First-principles data

[r²SCAN+SOC] Hg3Zn5S6Te2 in P3m1 (remark: doubtful: it includes the strain energy of another functional's geometry): formation energy from the elements = -0.6 eV atom⁻¹
[RPA@r²SCAN] ScTiGeN in No. 164: formation energy from the elements = -1.2 eV atom⁻¹
[HSE] AsInS2 in R3m: atomic volume = 24 Å^3/atom
[rigid-ion Morse (force field)] MnGeO₃ in No. 155 (remark: not the ground state): second-order elastic constant C44 = 81.03 GPa, ν (Hill average) = 0.291, polycrystalline longitudinal elastic wave velocity vl = 7.213 km s⁻¹, transverse elastic wave velocity in the polycrystal = 3.914 km s⁻¹, θD from elastic constants = 596.6 K [measured: MnGeO3 (ilmenite structure, R-3): longitudinal speed of sound 6.96 km/s (polycrystal), transverse speed of sound 3.61 km/s (polycrystal); MnGeO3 (orthopyroxene (enstatite type), Pbca): Debye temperature 230 K (calorimetric, from heat capacity between 15.6 and 29 K)]
[MACE-MPA-0 (machine-learned potential)] Fe₂Au₆Ni in No. 12: atomic volume = 16 Å^3/atom
[r²SCAN] Ti3MoCu4 in R-3m: formation energy from the elements = 0.0 eV atom⁻¹
[MS1] C4H20B4I2N2O6 in P-1, at 3 GPa (remark: doubtful): electron band mass = 8.20 m0
[TASK] MgCl₂, sheet, both in-plane lattice constants changed by +1% (remark: doubtful: the result may have an error that comes from the set-up or the analysis): electron band mass = 0.68 m0